First-principles data

## amorphous SiO2 of low density, one HF molecule, at one cell's bottleneck, in a ring of 11 Si and 11 O atoms, centred 2.77 Å from the nearest atom of the undisturbed glass, closest contact H to O 1.93 Å
transition-state theory on r2SCAN+rVV10 results
remark: not checked against measurements; the glass is a bond-switching model; may hold only below about 10^4 Pa; one of the path's saddles is unconfirmed, so the barrier may be too low; a lower path may be missing; uncertain by an order of magnitude or more; a real film may be far more permeable
log10 of the permeability in mol/(m s Pa) (that cell's, dilute gas, 25 °C): -11.0

## pristine RuAl(110), Ru atom (bonded to 6 C, and to Al of the surface) of intact adsorbed (benzene)(1,3-cyclohexadiene)ruthenium, surface concentration Γ = 1.00 nm⁻²
r2SCAN+rVV10 results
remark: partly dissociated, with a bond stretched by over 18%; at best metastable, as a reacted form is lower
shortest bond length Ru-C: 2.10 Å
longest bond length Ru-C: 2.28 Å
bond length Ru-Al (to the surface): 2.36 Å
height above the adsorbate-free surface's top heavy atom: 2.1 Å

## aqueous cleavage of the B-N bond of B(NH2)(OH)-NHB(NH2)2 (a cluster model of boron nitride) by HF with H3O⁺, associative route in 1 M pre-associated etchant with 3 extra explicit solvent waters
ωB97M-V/SMD//B3LYP-D4 results
remark: this method missed its lab check
electronic energy of the reactant complex relative to the separated reactants: -97.1 kJ/mol
electronic energy of the first transition state relative to the separated reactants (B-F forms): -97.0 kJ/mol
electronic energy of the first intermediate relative to the separated reactants (adduct): -157.4 kJ/mol
electronic energy of the second transition state relative to the separated reactants (3 H transfers): -99.6 kJ/mol
electronic energy of the second intermediate relative to the separated reactants (adduct): -167.7 kJ/mol
electronic energy of the product complex relative to the separated reactants: -188.9 kJ/mol

## reaction in which aqueous H2O2 retains its O–O bond while splitting the Hf–N bond of a Hf(OH)3-NHHf(OH)3 cluster mimicking an oxidized hafnium nitride surface, 3 additional explicit waters, etchant concentration 1 mol/L, via initial coordination of the entering group to the metal
LC-ωPBE-D3(BJ)/SMD//B3LYP-D4 results
remark: this method missed its lab check; the change with temperature is unreliable; the metal has fewer neighbors than in many solids, so may react far more easily than its film; the metal may hold too few waters; ωB97M-V's barriers on metals are below measured ones; forms with a further bridge, which can be much lower, were left out
log10 of the Eyring rate per bond in s⁻¹ (80 °C, 1 mol/L of etchant): 3.5

## the gas-phase reaction W(NtBu)2(NMe2)2 + NH3 → W(NtBu)2(NH2)(NMe2) + HNMe2
r2SCAN-D4//PBE0-D3(BJ) results
remark: not checked against measurements; the barrier from the reactants' complex may be much higher
activation enthalpy at 298 K (one step, from separated reactants): 40.4 kJ/mol

## rhombohedral LiTaO3 (space group R3c), LiNbO3 structure, under uniaxial tensile stress along [0001]
r2SCAN results
remark: past the first instability in r2SCAN
strain energy (at 15% tensile strain): 152.7 meV/atom
strain energy (at 17.5% tensile strain): 199.0 meV/atom
strain energy (at 20% tensile strain): 247.3 meV/atom
strain energy (at 22.5% tensile strain): 296.1 meV/atom
strain energy (at 25% tensile strain): 344.3 meV/atom
strain energy (at 27.5% tensile strain): 391.5 meV/atom

## Sn(NH2) → Sn + NH2 (gas phase)
CCSD(T)//ωB97X-D3(BJ) results
remark: not checked against measurements; an atom's spin-orbit lowering may be too small
bond dissociation energy at 0 K: 3.01 eV

## BC(a) → B(a) + C(a) step on the NiSi2(111) slab terminated by Si
RPBE//rev-vdW-DF2 results
activation barrier from the adsorbed reactant: 2.05 eV

## Cu2O(100) with 5.6×10¹⁴ cm⁻² bridging OH (copper native oxide model), H2O adsorbed on a full inhibitor layer of butanethiol (bound by BuSH + OH* → C4H9S* + H2O; 5.6 per nm²), supercell area 1.43 nm², p_gas = 10 Pa
transition-state theory on rev-vdW-DF2//r2SCAN+rVV10 results
remark: r2SCAN+rVV10 missed its lab check on layers' densities and losses
log10 of the equilibrium fractional coverage by the intact molecule, ignoring reactions (250 °C): -8.3

## a-InGaZnO (In:Ga:Zn = 1:1:4), O vacancy holding one H (charge +1)
r2SCAN results
remark: not checked against measurements; a learned potential made the glass; without the cell's charged background, about 0.2 eV higher per unit of positive charge; with the core hole its sign may differ; some sites include a lasting rearrangement of the glass
initial-state O 1s binding-energy shift (averaged over the O within 4 Å of the defect, relative to the same atoms without it, mean over 12 sites): 0.13 eV
initial-state O 1s binding-energy shift (averaged over the O within 4 Å of the defect, relative to the same atoms without it, lowest of 12 sites): 0.03 eV
initial-state O 1s binding-energy shift (averaged over the O within 4 Å of the defect, relative to the same atoms without it, highest of 12 sites): 0.24 eV

## tetragonal HfAu (space group P4/nmm), after r2SCAN structural relaxation
r2SCAN+SOC + Boltzmann transport with a constant mean free path results
remark: the same calculation in r2SCAN missed its lab check
apparent carrier density from the size of the mean Hall coefficient at 295 K: 6.02 ×10²² cm⁻³
Hall mobility at 295 K per nm of mean free path: 0.694 cm²/(V s)

## tetragonal Hf2Si (space group I4/mcm), Si–vacancy pair on the Hf sublattice
RPBE results
remark: the same calculation in r2SCAN missed its lab check on diffusion in compounds
effective formation energy (stoichiometric crystal at 300 °C): 5.35 eV

## hexagonal TaB2, after r2SCAN structural relaxation
r2SCAN + Boltzmann transport with a constant mean free path results
remark: not checked against measurements
transverse orbital magnetoresistance Δρ/ρ (averaged over three axes, with field times mean free path at 100 T nm): 1.1 %
transverse orbital magnetoresistance Δρ/ρ (averaged over three axes, with field times mean free path at 1000 T nm): 25 %
longitudinal orbital magnetoresistance Δρ/ρ (averaged over three axes, with field times mean free path at 100 T nm): 0.47 %
longitudinal orbital magnetoresistance Δρ/ρ (averaged over three axes, with field times mean free path at 1000 T nm): 13 %

## [PtCl(OH)5]²⁻ anion in water, singlet state, octahedral geometry
B3LYP-D4/C-PCM with 12 explicit outer waters results
mean bond length from Pt to Cl: 2.369 Å
mean bond length from Pt to hydroxide: 2.026 Å
number of hydrogen bonds donated to the outer waters: 4
number of hydrogen bonds accepted from the outer waters: 11

## cubic In3AlAs4 (space group P-43m), Si_i, alloy with an ordered atomic arrangement
HSE06 results
remark: a charge may not be stable; a lower state may be missing; the guest may have taken a host atom's site; this method missed its lab check
highest stable charge: 4 e

## bare CoSi2(111), ending in a Si-Co-Si trilayer, W atom (in Cl2W; bonded to 2 Cl, and to 4 Si and 3 Co of the surface) of reacted WCl5 (split into Cl2W (on Co and Si), 2 × Cl (on Si) and Cl (on Co and Si)), coverage 0.91 per nm²
r2SCAN+rVV10 results
remark: other products may be lower
height above the adsorbate-free surface's top heavy atom: 1.0 Å